Computed values

KNaLiAlH₆ (F4̄3m)
functional: r2SCAN
energy of formation: -0.3 eV/atom

La₂In₃Sn (Cm)
functional: HSE06
energy of formation: -0.7 eV/atom

MgSnS₃ (R3̄)
functional: LDA
remark: doubtful: it includes the strain energy of another functional's geometry
energy of formation: -0.9 eV/atom

In₂Ga₄AlP₇ (Imm2)
functional: LDA
energy of formation: -0.4 eV/atom

CoNi2Mn (R-3m)
functional: PET-OMat-S (machine-learned potential)
energy of formation: 0.0 eV/atom

Sr2CdSn3 (Cm)
functional: vdW-DF-cx
remark: doubtful: it includes the strain energy of another functional's geometry
energy of formation: -0.6 eV/atom

Y₂Pt₃AuAl₂ (P3m1)
functional: r2SCAN
energy of formation: -1.2 eV/atom

BaZrAs2 (P63/mmc)
functional: WC
energy of formation: -1.1 eV/atom

HfIrAuIn (F-43m)
functional: r2SCAN
energy of formation: -0.5 eV/atom

KRhSe₂ (P3̄m1)
functional: HSE06
energy of formation: -0.9 eV/atom

Ti₂VAu (Ama2)
functional: r²SCAN+SOC
remark: doubtful: it includes the strain energy of another functional's geometry
energy of formation: -0.3 eV/atom

ordered IrIn₀.₂Al₀.₈ (P4/mmm)
functional: LDA
remark: doubtful: it includes the strain energy of another functional's geometry
energy of formation: -0.8 eV/atom

MoRu₂Ni₂ (I4mm)
functional: LDA
remark: doubtful: it includes the strain energy of another functional's geometry
energy of formation: 0.1 eV/atom

Zr₃Se₅Te (P3m1)
functional: r²SCAN+D3(BJ)
energy of formation: -1.5 eV/atom

Sn₂CdO₂Cl₂ (C2/m)
functional: rVV10
energy of formation: -1.4 eV/atom

K₂H₂S (C2/c)
functional: r²SCAN+D3(BJ)
remark: doubtful: it includes the strain energy of another functional's geometry
energy of formation: -0.8 eV/atom